Calculated properties

fourth transition state in the aqueous cleavage of the Si-O bond of SiF3-OSiH3 (a cluster model of SiO2) by HF2⁻, 3 further explicit waters, etchant at 1 mol/L, associative path; at this point: Si-O breaks | ωB97M-V/SMD//B3LYP-D4 | Wiberg bond order between the central Si and the leaving O: 0.04 | IAO charge on the central Si atom: 2.08 e | IAO partial charge of the leaving oxygen atom: -0.89 e
second transition state in the aqueous cleavage of the Si-O bond of Si(OH)3-OZr(OH)3 (a cluster model of a silicate of Zr) by F⁻, 3 further explicit waters, etchant at 1 mol/L, associative path; at this point: Si-O breaks | ωB97M-V/SMD//B3LYP-D4 | Wiberg bond order between the central Si and the leaving O: 0.24 | IAO charge on the central Si atom: 1.93 e | IAO partial charge of the leaving oxygen atom: -0.85 e
first transition state in the aqueous cleavage of the Si-O bond of Si(OH)3-OH by F⁻ with NH4⁺, 3 further explicit waters, etchant at 1 mol/L, its parts already together, associative path; at this point: Si-F forms | ωB97M-V/SMD//B3LYP-D4 | Wiberg bond order between the central Si and the leaving O: 0.70 | IAO charge on the central Si atom: 1.92 e | IAO partial charge of the leaving oxygen atom: -0.90 e | Wiberg bond index (WBI) for the incipient Si–F bond: 0.18
first transition state in the aqueous cleavage of the Si-O bond of Si(OH)F2-OH by water, 3 further explicit waters, in pure water, associative path; at this point: Si-O forms | ωB97M-V/SMD//B3LYP-D4 | Wiberg bond order between the central Si and the leaving O: 0.80 | IAO charge on the central Si atom: 2.01 e | IAO partial charge of the leaving oxygen atom: -0.93 e | Wiberg bond index (WBI) for the incipient Si–O bond: 0.20
the first transition state in the aqueous cleavage of the Si-O bond of SiF3-OB(OH)2 (a cluster model of borosilicate glass) by water, 3 further explicit waters, in pure water, associative path; at this point: Si-O forms | ωB97M-V/SMD//B3LYP-D4 | Wiberg bond order between the central Si and the leaving O: 0.75 | IAO charge on the central Si atom: 2.11 e | IAO partial charge of the leaving oxygen atom: -0.88 e | Wiberg bond index (WBI) for the incipient Si–O bond: 0.15
third transition state in the aqueous cleavage of the Si-O bond of Si(OH)3-OH by NH2OH (by its O), 3 further explicit waters, etchant at 1 mol/L, associative path; at this point: Si-O breaks | ωB97M-V/SMD//B3LYP-D4 | Wiberg bond order between the central Si and the leaving O: 0.24 | IAO charge on the central Si atom: 1.89 e | IAO partial charge of the leaving oxygen atom: -0.73 e
fourth transition state in the aqueous cleavage of the Si-O bond of Si(OSiH3)2Cl-OSiH3 (a cluster model of SiO2) by water, 3 further explicit waters, in pure water, associative path; at this point: Si-O breaks | ωB97M-V/SMD//B3LYP-D4 | Wiberg bond order between the central Si and the leaving O: 0.23 | IAO charge on the central Si atom: 1.75 e | IAO partial charge of the leaving oxygen atom: -0.86 e
fourth transition state in the aqueous cleavage of the Si-O bond of SiF3-OSiH3 (a cluster model of SiO2) by HF with H3PO4, 3 further explicit waters, etchant at 1 mol/L, its parts already together, associative path; at this point: Si-O breaks and H transfer | ωB97M-V/SMD//B3LYP-D4 | Wiberg bond order between the central Si and the leaving O: 0.08 | IAO charge on the central Si atom: 2.04 e | IAO partial charge of the leaving oxygen atom: -0.86 e
first intermediate in the aqueous cleavage of the Si-O bond of Si((CH2)3NH2)(OH)2-OSiH3 (a cluster model of a low-k film or a silane's monolayer) by water, 3 further explicit waters, in pure water, associative path; at this point: adduct | ωB97M-V/SMD//B3LYP-D4 | Wiberg bond order between the central Si and the leaving O: 0.59 | IAO charge on the central Si atom: 1.76 e | IAO partial charge of the leaving oxygen atom: -1.04 e
second transition state in the aqueous cleavage of the Si-O bond of Si(OSiH3)3-OH (a cluster model of SiO2) by F⁻ with NH4⁺, 3 further explicit waters, etchant at 1 mol/L, its parts already together, associative path; at this point: H transfer | ωB97M-V/SMD//B3LYP-D4 (remark: a structure keeps a stray imaginary mode) | Wiberg bond order between the central Si and the leaving O: 0.48 | IAO charge on the central Si atom: 1.90 e | IAO partial charge of the leaving oxygen atom: -0.78 e
the third transition state in the aqueous cleavage of the Si-O bond of Si(OH)3-OSi(OH)3 (a cluster model of SiO2) by water (helped by NH4⁺), 3 further explicit waters, etchant at 1 mol/L, associative path; at this point: H transfer | ωB97M-V/SMD//B3LYP-D4 | Wiberg bond order between the central Si and the leaving O: 0.40 | IAO charge on the central Si atom: 1.88 e | IAO partial charge of the leaving oxygen atom: -0.93 e
third transition state in the aqueous cleavage of the Si-O bond of SiF3-OSi(OSiH3)3 (a cluster model of SiO2) by water, 3 further explicit waters, in pure water, associative path; at this point: H transfer | ωB97M-V/SMD//B3LYP-D4 | Wiberg bond order between the central Si and the leaving O: 0.42 | IAO charge on the central Si atom: 2.01 e | IAO partial charge of the leaving oxygen atom: -0.91 e